Simulation summary

compound	case	method	remark	result
Al-doped polar orthorhombic Hf$_{0.5}$Zr$_{0.5}$O$_2$ (Pca2₁) with Al on 18.8% of cation sites and charge-compensating vacancies on 4.69% of O sites	zero stress, one Hf$_{13}$Zr$_{13}$Al$_6$O$_{61}$ special quasirandom structure (SQS)	r2SCAN+rVV10	-	Q$_{Bader}$(Al), mean 2.58 e; Q$_{Bader}$(Hf), mean 2.71 e; Q$_{Bader}$(Zr), mean 2.69 e; Q$_{Bader}$(O), mean -1.41 e
wurtzite AlN doped with 33.3% La on the cation sites	(0001) epitaxial film, +1% biaxial strain, alloy modeled by one Al$_{32}$La$_{16}$N$_{48}$ SQS	r2SCAN+rVV10	-	Q$_{Bader}$(Al), mean 2.47 e; Q$_{Bader}$(La), mean 1.80 e; Q$_{Bader}$(N), mean -2.24 e
planar-constrained hexagonal h-Al$_{0.67}$Sc$_{0.33}$N with 16.7% of the cations replaced by La	on a wurtzite-phase (0001) template at -3% epitaxial strain, single quasirandom Al$_{24}$Sc$_{16}$La$_8$N$_{48}$ supercell	r2SCAN+rVV10	-	Q$_{Bader}$(Al), mean 2.47 e; Q$_{Bader}$(Sc), mean 1.85 e; Q$_{Bader}$(La), mean 1.79 e; Q$_{Bader}$(N), mean -2.15 e
wurtzite AlN doped with 16.7% Gd on the cation sites	zero stress, one Al$_{40}$Gd$_8$N$_{48}$ special quasirandom structure (SQS)	r2SCAN+rVV10	-	Q$_{Bader}$(Al), mean 2.49 e; Q$_{Bader}$(Gd), mean 1.87 e; Q$_{Bader}$(N), mean -2.39 e
Al-doped polar orthorhombic Hf$_{0.5}$Zr$_{0.5}$O$_2$ (Pca2₁) with Al on 6.25% of cation sites and charge-compensating vacancies on 1.56% of O sites	+3% biaxial strain relative to the polar phase's (001) plane, lowest-energy orientation for this phase, one Hf$_{15}$Zr$_{15}$Al$_2$O$_{63}$ SQS cell	r2SCAN+rVV10	-	Q$_{Bader}$(Al), mean 2.59 e; Q$_{Bader}$(Hf), mean 2.73 e; Q$_{Bader}$(Zr), mean 2.69 e; Q$_{Bader}$(O), mean -1.37 e
Ga/Y co-substituted wurtzite AlN with cation-site fractions of 4.17% Ga and 4.17% Y	zero stress, one Al$_{44}$Ga$_2$Y$_2$N$_{48}$ special quasirandom structure (SQS)	r2SCAN+rVV10	-	Q$_{Bader}$(Al), mean 2.50 e; Q$_{Bader}$(Ga), mean 1.64 e; Q$_{Bader}$(Y), mean 1.97 e; Q$_{Bader}$(N), mean -2.44 e
wurtzite AlN with Ca on 12.5% of the cation sites and Zr on 12.5% of the cation sites	stress-free, one quasi-random Al36Ca6Zr6N48 cell	r2SCAN+rVV10	-	Q$_{Bader}$(Al), mean 2.49 e; Q$_{Bader}$(Zr), mean 2.28 e; Q$_{Bader}$(Ca), mean 1.43 e; Q$_{Bader}$(N), mean -2.33 e
planar-constrained hexagonal h-AlN with 33.3% of the cations replaced by Lu	on a wurtzite-phase (0001) template at -1% epitaxial strain, single quasirandom Al$_{32}$Lu$_{16}$N$_{48}$ supercell	r2SCAN+rVV10	-	Q$_{Bader}$(Al), mean 2.50 e; Q$_{Bader}$(Lu), mean 1.90 e; Q$_{Bader}$(N), mean -2.30 e
monoclinic P21/c Hf$_{0.5}$Zr$_{0.5}$O$_2$ co-doped with Al (12.5%) and Ta (12.5%) on the cation sublattice	zero stress, one Hf$_{12}$Zr$_{12}$Al$_4$Ta$_4$O$_{64}$ special quasirandom structure (SQS)	r2SCAN+rVV10	-	Q$_{Bader}$(Al), mean 2.60 e; Q$_{Bader}$(Hf), mean 2.72 e; Q$_{Bader}$(Zr), mean 2.68 e; Q$_{Bader}$(Ta), mean 3.03 e; Q$_{Bader}$(O), mean -1.36 e
Ca-Ta codoped zincblende AlN with 33.3% and 16.7% of the cations replaced, respectively	zero stress, one Al$_{24}$Ca$_{16}$Ta$_8$N$_{48}$ special quasirandom structure (SQS)	r2SCAN+rVV10	-	Q$_{Bader}$(Al), mean 2.47 e; Q$_{Bader}$(Ta), mean 2.42 e; Q$_{Bader}$(Ca), mean 1.44 e; Q$_{Bader}$(N), mean -2.12 e
monoclinic P21/c Hf$_{0.5}$Zr$_{0.5}$O$_2$ co-doped with Al (3.12%) and Ta (3.12%) on the cation sublattice	zero stress, one Hf$_{15}$Zr$_{15}$AlTaO$_{64}$ special quasirandom structure (SQS)	r2SCAN+rVV10	-	Q$_{Bader}$(Al), mean 2.60 e; Q$_{Bader}$(Hf), mean 2.72 e; Q$_{Bader}$(Zr), mean 2.68 e; Q$_{Bader}$(Ta), mean 3.03 e; Q$_{Bader}$(O), mean -1.35 e
planar-constrained hexagonal h-Al$_{0.75}$Sc$_{0.25}$N with 16.7% of the cations replaced by Ga	zero stress, one Al$_{28}$Sc$_{12}$Ga$_8$N$_{48}$ special quasirandom structure (SQS)	r2SCAN+rVV10	-	Q$_{Bader}$(Al), mean 2.51 e; Q$_{Bader}$(Ga), mean 1.71 e; Q$_{Bader}$(Sc), mean 1.88 e; Q$_{Bader}$(N), mean -2.22 e
planar-constrained hexagonal h-Al$_{0.75}$Sc$_{0.25}$N with 2.08% of the cations replaced by In	zero stress, one Al$_{35}$Sc$_{12}$InN$_{48}$ special quasirandom structure (SQS)	r2SCAN+rVV10	-	Q$_{Bader}$(Al), mean 2.51 e; Q$_{Bader}$(Sc), mean 1.88 e; Q$_{Bader}$(In), mean 1.63 e; Q$_{Bader}$(N), mean -2.34 e
rock salt AlN with Cr on 8.33% of the cation sites	stress-free, one quasi-random Al44Cr4N48 cell	r2SCAN+rVV10	an electronic state is unsure	Q$_{Bader}$(Al), mean 2.54 e; Q$_{Bader}$(Cr), mean 1.62 e; Q$_{Bader}$(N), mean -2.47 e
layered hexagonal (held flat) Al0.83Sc0.17N with O on 12.5% of the anion sites and compensating vacancies on 4.17% of the cation sites	stress-free, one quasi-random Al38Sc8N42O6 cell	r2SCAN+rVV10	-	Q$_{Bader}$(Al), mean 2.52 e; Q$_{Bader}$(Sc), mean 1.90 e; Q$_{Bader}$(N), mean -2.40 e; Q$_{Bader}$(O), mean -1.71 e
wurtzite AlN with B on 16.7% of the cation sites	(0001) film at +3% biaxial strain, one quasi-random Al40B8N48 cell	r2SCAN+rVV10	-	Q$_{Bader}$(Al), mean 2.50 e; Q$_{Bader}$(B), mean 2.21 e; Q$_{Bader}$(N), mean -2.45 e